First-principles data

Mn5 Ti4 V3(120) surface (space group Amm2) by r²SCAN -> surface formation energy 2.33 J/m^2
O10 Sr1 V4 (space group P-1) by Boltzmann equation in the hybrid HSE06 (remark: without scattering by spins) -> ratio of maximum to minimum directional lattice thermal conductivity at room temperature from the Boltzmann transport equation with HSE06 2.27, lattice contribution to the thermal conductivity at room temperature, minimized over direction (Boltzmann equation, HSE06 hybrid functional) 1.45 W/mK, HSE06 lattice thermal conductivity κ_lat at room temperature, averaged over x, y and z 2.6 W/mK
F6 La1 Na1 Sr1 (space group P3) by r²SCAN -> density ρ 4.75 g/cm³, ΔE vs. competing phases -14 meV per atom, atomization energy per atom 5.43 eV atom⁻¹
Ag1 Bi2 Cl1 Se3 (space group P21/m) by r2SCAN+rVV10 -> magnetization M 0.00 Bohr magnetons per atom